DFT results

When TlInCr2O8 (C2/m) is calculated with HSE06, the calculated bandgap is 3.41 eV.
When C18H14N2O4S (P-1) is calculated with r2SCAN+rVV10, the sulfur electric field gradient (V_zz) is -20.9 ×10²¹ V/m², the EFG asymmetry parameter η at the S site is 0.92, the S quadrupolar coupling magnitude is 35.2 MHz and the S NQR frequency ν_NQR (highest line) is 19.9 MHz.